First-principles data

harmonic transition-state theory on RPBE//rev-vdW-DF2 predicts that CH<sub>3</sub>NH(ads) → CH<sub>2</sub>NH(ads) + H(ads) on the Mo(110) surface has a base-10 logarithm of the forward reaction rate constant in s⁻¹ at 200 °C of 6.2, a base-10 logarithm of the forward reaction rate constant in s⁻¹ at 300 °C of 7.4, a base-10 logarithm of the forward reaction rate constant in s⁻¹ at 400 °C of 8.2 and a log10 of the backward rate constant in site⁻¹ s⁻¹ at 300 °C and unit coverages of 3.3. harmonic transition-state theory on r2SCAN+rVV10//rev-vdW-DF2 gives chain-C6(ad) → CCCC(ad) + C2(ad) on rhodium (111) (chain-C6: a chain of bare carbon atoms) (remark: the same calculation in rev-vdW-DF2 missed its lab check on barriers; the slab's lower magnetic state isn't used) a base-10 logarithm of the forward reaction rate constant in s⁻¹ at 200 °C of -4.7, a base-10 logarithm of the forward reaction rate constant in s⁻¹ at 300 °C of -1.7, a base-10 logarithm of the forward reaction rate constant in s⁻¹ at 400 °C of 0.4 and a log10 of the backward rate constant in site⁻¹ s⁻¹ at 300 °C and unit coverages of 0.4. harmonic transition-state theory on optB88-vdW//rev-vdW-DF2 predicts that the reaction Ru(cymene)(chd)* → Ru(cyclo[C(C(CH3)2)CHCHC(CH3)CHCH])(chd)* + H* on Ru(0001) precovered with 10.1 H per nm² (1.59 nm² cell, chd: 1,3-cyclohexadiene, cymene: p-cymene) (remark: the same calculation in rev-vdW-DF2 missed its lab check on clean surfaces' barriers; the search may have missed a lower arrangement of the layer; may be too fast, as any rise to the separated fragments isn't counted) has a base-10 logarithm of the forward reaction rate constant in s⁻¹ at 200 °C of 9.5, a base-10 logarithm of the forward reaction rate constant in s⁻¹ at 300 °C of 10.1 and a base-10 logarithm of the forward reaction rate constant in s⁻¹ at 400 °C of 10.5. harmonic transition-state theory on rev-vdW-DF2 predicts that H atom transfer from adsorbed Ti(CH<sub>3</sub>)<sub>2</sub> to the Al-terminated Al<sub>3</sub>Ti(110) surface, leaving Ti(CH<sub>2</sub>)(CH<sub>3</sub>)* (remark: this method missed its lab check on barriers; the barrier may be too low, as DFT didn't follow the whole path) has a base-10 logarithm of the forward reaction rate constant in s⁻¹ at 200 °C of 6.0, a base-10 logarithm of the forward reaction rate constant in s⁻¹ at 300 °C of 7.2, a base-10 logarithm of the forward reaction rate constant in s⁻¹ at 400 °C of 8.0 and a log10 of the backward rate constant in site⁻¹ s⁻¹ at 300 °C and unit coverages of 9.1. harmonic transition-state theory on RPBE//rev-vdW-DF2 gives the cleavage of adsorbed SiH<sub>2</sub>N(CH<sub>3</sub>)<sub>2</sub> into adsorbed SiHN(CH<sub>3</sub>)<sub>2</sub> and one H adatom on the Si-terminated (021) face of TiSi<sub>2</sub> in the C49 structure (lattice constants ordered a < c < b) a base-10 logarithm of the forward reaction rate constant in s⁻¹ at 200 °C of 11.6, a base-10 logarithm of the forward reaction rate constant in s⁻¹ at 300 °C of 11.9, a base-10 logarithm of the forward reaction rate constant in s⁻¹ at 400 °C of 12.1 and a log10 of the backward rate constant in site⁻¹ s⁻¹ at 300 °C and unit coverages of 6.4. harmonic transition-state theory on optB88-vdW//rev-vdW-DF2 gives CH<sub>3</sub>C(C)CH<sub>2</sub>* → CH<sub>3</sub>C(C)CH* + H* on Al/Co-terminated CoAl(110) (remark: the same calculation in rev-vdW-DF2 missed its lab check on barriers) a base-10 logarithm of the forward reaction rate constant in s⁻¹ at 200 °C of 5.4, a base-10 logarithm of the forward reaction rate constant in s⁻¹ at 300 °C of 6.7, a base-10 logarithm of the forward reaction rate constant in s⁻¹ at 400 °C of 7.7 and a log10 of the backward rate constant in site⁻¹ s⁻¹ at 300 °C and unit coverages of 5.1. harmonic transition-state theory on RPBE//rev-vdW-DF2 predicts that the ring-opening step cyclo[CCCHCHCH]* → CHCHCHCC* on the Si-terminated CoSi<sub>2</sub>(111) surface has a base-10 logarithm of the forward reaction rate constant in s⁻¹ at 200 °C of -2.6, a base-10 logarithm of the forward reaction rate constant in s⁻¹ at 300 °C of 0.2, a base-10 logarithm of the forward reaction rate constant in s⁻¹ at 400 °C of 2.2 and a log₁₀ of the backward rate constant k<sub>b</sub> (s⁻¹) at 300 °C of 5.3. harmonic transition-state theory on r2SCAN+rVV10//rev-vdW-DF2 gives the reaction CH3CHCH2* → CH2CHCH2* + H* on Ir(211) (remark: the same calculation in rev-vdW-DF2 missed its lab check on barriers) a base-10 logarithm of the forward reaction rate constant in s⁻¹ at 200 °C of 12.8, a base-10 logarithm of the forward reaction rate constant in s⁻¹ at 300 °C of 12.8, a base-10 logarithm of the forward reaction rate constant in s⁻¹ at 400 °C of 12.8, a log10 of the backward rate constant in site⁻¹ s⁻¹ at 300 °C and unit coverages of 3.7 and a log10 γ at 300 °C, γ = reaction probability per gas-surface collision of 0.0. harmonic transition-state theory on RPBE//rev-vdW-DF2 predicts that H atom transfer from adsorbed CH<sub>3</sub> to the Si-terminated (112) surface of tetragonal MoSi<sub>2</sub>, leaving CH<sub>2</sub>* (remark: the surface itself rearranges) has a base-10 logarithm of the forward reaction rate constant in s⁻¹ at 200 °C of -4.8, a base-10 logarithm of the forward reaction rate constant in s⁻¹ at 300 °C of -1.8, a base-10 logarithm of the forward reaction rate constant in s⁻¹ at 400 °C of 0.3 and a log10 of the backward rate constant in site⁻¹ s⁻¹ at 300 °C and unit coverages of 3.6. harmonic transition-state theory on RPBE//rev-vdW-DF2 predicts that the reaction CHCHCHCHC* → CCHCHCHC* + H* on Al-terminated γ-TiAl(110) has a base-10 logarithm of the forward reaction rate constant in s⁻¹ at 200 °C of 10.1, a base-10 logarithm of the forward reaction rate constant in s⁻¹ at 300 °C of 10.7, a base-10 logarithm of the forward reaction rate constant in s⁻¹ at 400 °C of 11.0 and a log10 of the backward rate constant in site⁻¹ s⁻¹ at 300 °C and unit coverages of 6.0. harmonic transition-state theory on r2SCAN+rVV10//rev-vdW-DF2 gives SiCl<sub>2</sub>I<sub>2</sub>* ⟶ SiClI<sub>2</sub>* + Cl* at the Si-terminated (011) facet of IrSi (lattice constants b < a < c) (remark: the same calculation in rev-vdW-DF2 missed its lab check on barriers; only an estimate, as no saddle converged) a base-10 logarithm of the forward reaction rate constant in s⁻¹ at 200 °C of 4.5, a base-10 logarithm of the forward reaction rate constant in s⁻¹ at 300 °C of 6.0, a base-10 logarithm of the forward reaction rate constant in s⁻¹ at 400 °C of 7.2, a log10 of the backward rate constant in site⁻¹ s⁻¹ at 300 °C and unit coverages of -11.7 and a log10 γ at 300 °C, γ = reaction probability per gas-surface collision of -3.6. harmonic transition-state theory on r2SCAN+rVV10//rev-vdW-DF2 gives the step Al(CH<sub>3</sub>CH(CH<sub>2</sub>)CH<sub>3</sub>)(CH<sub>2</sub>CHCH<sub>2</sub>)* → Al(CH<sub>2</sub>CHCH<sub>2</sub>)* + CH<sub>3</sub>CH(CH<sub>2</sub>)CH<sub>3</sub>* on the Al/Ir-terminated IrAl(110) surface (remark: the same calculation in rev-vdW-DF2 missed its lab check on barriers) a base-10 logarithm of the forward reaction rate constant in s⁻¹ at 200 °C of 1.9, a base-10 logarithm of the forward reaction rate constant in s⁻¹ at 300 °C of 3.8, a base-10 logarithm of the forward reaction rate constant in s⁻¹ at 400 °C of 5.1 and a log10 of the backward rate constant in site⁻¹ s⁻¹ at 300 °C and unit coverages of 7.2. harmonic transition-state theory on optB88-vdW//rev-vdW-DF2 predicts that the reaction Ta(NH3)F* → Ta(NH2)F* + H* on N-terminated ε-TaN(10-11) (remark: the same calculation in rev-vdW-DF2 missed its lab check on barriers) has a base-10 logarithm of the forward reaction rate constant in s⁻¹ at 200 °C of 7.2, a base-10 logarithm of the forward reaction rate constant in s⁻¹ at 300 °C of 8.1, a base-10 logarithm of the forward reaction rate constant in s⁻¹ at 400 °C of 8.7 and a log10 of the backward rate constant in site⁻¹ s⁻¹ at 300 °C and unit coverages of -5.9. harmonic transition-state theory on optB88-vdW//rev-vdW-DF2 predicts that I atom transfer from adsorbed Al(CH<sub>3</sub>)<sub>2</sub>I to the Al-terminated Al<sub>3</sub>Ta(110) surface, leaving Al(CH<sub>3</sub>)<sub>2</sub>* (remark: the same calculation in rev-vdW-DF2 missed its lab check on barriers) has a base-10 logarithm of the forward reaction rate constant in s⁻¹ at 200 °C of 9.2, a base-10 logarithm of the forward reaction rate constant in s⁻¹ at 300 °C of 9.7, a base-10 logarithm of the forward reaction rate constant in s⁻¹ at 400 °C of 10.1, a log10 of the backward rate constant in site⁻¹ s⁻¹ at 300 °C and unit coverages of 11.0 and a log10 γ at 300 °C, γ = reaction probability per gas-surface collision of 0.0. harmonic transition-state theory on RPBE//rev-vdW-DF2 predicts that the reaction Cu(acac)2* → Cu(CH3C(O)CHC(CH2)O)(acac)* + H* on Al-terminated θ-CuAl2(001) precovered with 5.5 C2H5 per nm² (1.83 nm² cell, acac: acetylacetonate) (remark: the surface itself rearranges; it may split as it lands; the layer rearranges into a higher form than its reference, and a lower one may exist; may be too fast, as any rise to the separated fragments isn't counted; the reactant is unbound in this method, so this means little) has a base-10 logarithm of the forward reaction rate constant in s⁻¹ at 200 °C of -37.1, a base-10 logarithm of the forward reaction rate constant in s⁻¹ at 300 °C of -29.1 and a base-10 logarithm of the forward reaction rate constant in s⁻¹ at 400 °C of -23.5. harmonic transition-state theory on rev-vdW-DF2 predicts that the conversion of adsorbed Hf(NH<sub>2</sub>)I<sub>2</sub> to adsorbed Hf(HI)(NH)I on the Hf/N-terminated HfN(100) surface (remark: this method missed its lab check on barriers; the program warned about an electronic state) has a base-10 logarithm of the forward reaction rate constant in s⁻¹ at 200 °C of -9.1, a base-10 logarithm of the forward reaction rate constant in s⁻¹ at 300 °C of -5.1, a base-10 logarithm of the forward reaction rate constant in s⁻¹ at 400 °C of -2.2 and a log₁₀ of the backward rate constant k<sub>b</sub> (s⁻¹) at 300 °C of 11.3. harmonic transition-state theory on RPBE//rev-vdW-DF2 predicts that the reaction CCCC* → 2 C2* on Ni-terminated δ-Ni2Si(100) (axes b < a < c) has a base-10 logarithm of the forward reaction rate constant in s⁻¹ at 200 °C of -2.4, a base-10 logarithm of the forward reaction rate constant in s⁻¹ at 300 °C of 0.1, a base-10 logarithm of the forward reaction rate constant in s⁻¹ at 400 °C of 1.9 and a log10 of the backward rate constant in site⁻¹ s⁻¹ at 300 °C and unit coverages of -1.4. harmonic transition-state theory on rev-vdW-DF2 predicts that the reaction chd* → cyclo[CH2CHCHCHCHCH]* + H* on Ru/Si-terminated CsCl-type RuSi(110) (chd: 1,3-cyclohexadiene) (remark: this method missed its lab check on barriers) has a base-10 logarithm of the forward reaction rate constant in s⁻¹ at 200 °C of 5.6, a base-10 logarithm of the forward reaction rate constant in s⁻¹ at 300 °C of 7.0, a base-10 logarithm of the forward reaction rate constant in s⁻¹ at 400 °C of 7.9, a log10 of the backward rate constant in site⁻¹ s⁻¹ at 300 °C and unit coverages of 7.4 and a log10 γ at 300 °C, γ = reaction probability per gas-surface collision of 0.0. harmonic transition-state theory on RPBE//rev-vdW-DF2 gives CHCHCHCHC* → CHCHCH* + CHC* over the Si-terminated (011) facet of PtSi (b < a < c) (remark: the surface itself rearranges) a base-10 logarithm of the forward reaction rate constant in s⁻¹ at 200 °C of -3.9, a base-10 logarithm of the forward reaction rate constant in s⁻¹ at 300 °C of -0.8 and a base-10 logarithm of the forward reaction rate constant in s⁻¹ at 400 °C of 1.4. harmonic transition-state theory on optB88-vdW//rev-vdW-DF2 predicts that the reaction between adsorbed H<sub>2</sub>O and one oxygen adatom forming 2 surface-bound OH species on the (111) face of copper (remark: the same calculation in rev-vdW-DF2 missed its lab check on barriers; a lower minimum lies just before the saddle) has a log10 of the forward rate constant in s⁻¹ at 200 °C, per site at unit coverages of 13.0, a log10 of the forward rate constant in s⁻¹ at 300 °C, per site at unit coverages of 12.9 and a log10 of the forward rate constant in s⁻¹ at 400 °C, per site at unit coverages of 12.6. harmonic transition-state theory on rev-vdW-DF2 predicts that Al(C<sub>2</sub>H<sub>5</sub>)<sub>3</sub>Br* → Al(C<sub>2</sub>H<sub>5</sub>)<sub>3</sub>* + Br* on Al/Sc-terminated Al<sub>3</sub>Sc(111) (remark: this method missed its lab check on barriers; no saddle was found on the path) has a base-10 logarithm of the forward reaction rate constant in s⁻¹ at 200 °C of 12.5, a base-10 logarithm of the forward reaction rate constant in s⁻¹ at 300 °C of 12.6, a base-10 logarithm of the forward reaction rate constant in s⁻¹ at 400 °C of 12.7 and a log10 of the backward rate constant in site⁻¹ s⁻¹ at 300 °C and unit coverages of 9.2. harmonic transition-state theory on RPBE//rev-vdW-DF2 gives the reaction Si2* → 2 Si* on Si-terminated tetragonal WSi2(112) (remark: the surface itself rearranges; the saddle has no imaginary mode on a rigid slab) a base-10 logarithm of the forward reaction rate constant in s⁻¹ at 200 °C of 10.3, a base-10 logarithm of the forward reaction rate constant in s⁻¹ at 300 °C of 10.8 and a base-10 logarithm of the forward reaction rate constant in s⁻¹ at 400 °C of 11.1.